The reaction N-H* + Hf(NEtMe)4 → N-Hf(NEtMe)3* + HNEtMe (first ligand exchange) on AlN (10-10) surface, NH<sub>2</sub>:Al = 1:1 and H:N = 1:1 in the top layer, NH<sub>2</sub> on Al and H on N (0.93 nm² supercell) was studied in r2SCAN+rVV10, where its formed Hf-N bond length in the final state (FS) equals 2.05 Å.

The band of the antisymmetric Si-Cl stretch of Cl bonded to Si (one mode per cell) at the reacting site after the step SiH2Cl2(g) → SiHCl2* + H* (at two bonded surface atoms (bare Si and bare Si)) on Si(110) covered with hydrogen except at the reacting site (1.3 nm² surface cell) was studied in PBEsol (remark: not checked against measurements; the product may have lower forms; rough, from few k-points), where its per-cell infrared absorption intensity summed over x and y in the surface plane equals 130 km/mol.

A vacancy of O in ZrSiO4 (I41/amd) (in its lowest form at each charge) was studied in HSE06 (remark: not checked against measurements), where its ΔV<sub>rel</sub> (q = +2, E<sub>F</sub> = E<sub>V</sub>) equals 2.4 Å^3, its defect relaxation volume in charge state +2 at E<sub>F</sub> = E<sub>CBM</sub> equals 11.2 Å^3, its sensitivity of the defect formation energy to biaxial tensile strain in the (001) plane, charge state +2, electron chemical potential at the VBM equals -41 meV/%, its strain derivative of the defect formation energy for uniaxial stress along [100] (tensile strain positive), charge state +2, E<sub>F</sub> at the VBM, minimum over defect orientations equals -106 meV/% and its max. dE_f/dε over orientations (uniaxial stress ∥ [100], tensile ε > 0, q = +2, E<sub>F</sub> = E<sub>VBM</sub>) equals 67 meV/%.

Within scalar-relativistic r2SCAN, an isolated pair of neutral Os atoms (lowest electronic state found) is found to have an energy of the second-lowest electron configuration found relative to the lowest at r = 0.45 Å of 0.03 eV, an energy of the second-lowest electron configuration found relative to the lowest at r = 0.5 Å of 0.33 eV, an energy of the second-lowest electron configuration found relative to the lowest at r = 0.6 Å of 0.38 eV, an energy of the second-lowest electron configuration found relative to the lowest at r = 0.7 Å of 0.08 eV, an energy of the second-lowest electron configuration found relative to the lowest at r = 0.8 Å of 0.26 eV and an energy of the second-lowest electron configuration found relative to the lowest at r = 0.9 Å of 0.03 eV.

Within transition-state theory on r2SCAN+rVV10, bis(ethylcyclopentadienyl)ruthenium adsorbed on a full inhibitor layer of methanesulfonic acid (bound by MeSO3H + OH* → CH3SO3* + H2O; 0.7 per nm²) on methylated amorphous SiO2 (a model of SiOCH), with 2.8 Si-CH3 and 1.4 OH per nm² (1.45 nm² cell) (remark: not checked against measurements; one patch of a glass that a learned potential made; the slab may have a lower form; with estimated vibrations) is found to have an Arrhenius activation energy of molecular desorption at 250 °C of 0.54 eV, a log10(A<sub>des</sub> / s⁻¹) for molecular desorption at 250 °C of 18.2, a log10[k<sub>des</sub>,mol (s⁻¹)] at 150 °C of 11.7 and a log10[k<sub>des</sub>,mol (s⁻¹)] at 250 °C of 13.0.

Ruddlesden-Popper Ca3Ti2O7 ((001) film at 0% biaxial strain, space group Cmc21, the ideal Ruddlesden-Popper cell's axes a ≤ b, single domain at 0 K and fixed strain) was studied in LDA (remark: the same calculation in r2SCAN+rVV10 missed its lab check; the cell is polar, so this may be a frozen ferroelectric's response), where its smallest principal static dielectric constant ε<sub>s</sub>,min equals 24.7, its intermediate principal static dielectric constant equals 75.5 and its largest principal static dielectric constant equals 83.7.

Within LAK on r2SCAN geometries, a Zn atom (bonded to 4 O; 3.79 Å from the defect) at interstitial H (charge -1; as H on metal; nearest metals Zn at 1.6 Å, In at 2.1 Å, In at 2.9 Å, In at 3.0 Å and In at 3.1 Å) in a-InGaZnO (In:Ga:Zn = 4:2:3) (remark: such values missed their lab check; a learned potential made the glass; usually not the lowest form at this charge) is found to have a ⁶⁷Zn quadrupolar coupling constant C_Q of -19.8 MHz.

BMe3 adsorbed on amorphous Al2O3 with 7.2 OH per nm² (non-dissociative adsorption, θ = 0.90 nm⁻²) was studied in ωB97M-V//r2SCAN+rVV10 (remark: not checked against measurements; one small patch, and a learned potential made the glass; the surface is metastable, as it has a lower form), where its ΔE<sub>ads</sub> (negative means binding) equals -1.00 eV.

An O atom (bonded to 2 Ga and 1 Zn; 3.86 Å from the defect) at interstitial H (charge -1; as a hydroxyl; nearest metals Zn at 2.4 Å, Zn at 2.5 Å, In at 2.7 Å, Zn at 2.8 Å and Zn at 3.3 Å) in a-InGaZnO (In:Ga:Zn = 1:1:2) was studied in r2SCAN (remark: such values missed their lab check; a learned potential made the glass; metals trap two of the electrons, and in HSE06 such forms are almost never as stable as charge +1; includes a lasting rearrangement of the glass), where its ¹⁷O quadrupolar coupling constant C_Q equals 5.50 MHz and its asymmetry parameter η of the electric field gradient tensor equals 0.19.

The reaction SiH3CH3(g) → SiH2CH3* + H* (dissociative adsorption; SiH2CH3 goes to the Sn atom and H to the Ge atom) at neighbouring atoms of two dimers in one row (bare Ge and bare Sn) on clean Ge(001) 2×1 (2.56 nm² supercell) was studied in RPBE//r2SCAN+rVV10 (remark: r2SCAN+rVV10 missed its lab check on barriers), where its activation barrier from the adsorbed state equals 0.63 eV, its apparent activation energy (TS relative to the separated reactants) equals 0.92 eV, its backward reaction barrier equals 1.18 eV and its overall reaction barrier, maximum energy rise from any state to a subsequent state equals 0.92 eV.

A Zn atom (with a share of the trapped electrons; neighbours O at 1.94, 1.98 and 2.00 Å; nearest metal Zn at 2.50 Å; 1.76 Å from the defect) at an O vacancy holding one H (charge -1; as H on metal; the missing O was bonded to 4 Zn; nearest metals Zn at 1.6 Å, Zn at 1.8 Å, Zn at 1.9 Å, Zn at 2.1 Å and Zn at 2.9 Å) in amorphous gallium-zinc oxide (1:2 Ga:Zn) was studied in r2SCAN (remark: not checked against measurements; a learned potential made the glass; it may ionize in a larger cell; metals trap two of the electrons, and in HSE06 such forms are almost never as stable as charge +1; without the cell's charged background, about 0.2 eV higher per unit of positive charge; with the core hole its sign may differ), where its Zn 1s BE shift (initial state only) vs. mean Zn BE of the defect-free film equals 0.32 eV and its ΔE<sub>B</sub>(Zn 1s, initial state) with respect to the same site in the defect-free cell equals 0.78 eV.

the gas-phase dissociative ionization e⁻ + ZrCl(OMe) → ZrCl⁺ + OCH3 + 2 e⁻ was studied in r2SCAN-D4//ωB97X-D3(BJ) (remark: not checked against measurements; a ground state's spin is unsure), where its thermochemical onset at 0 K equals 11.66 eV.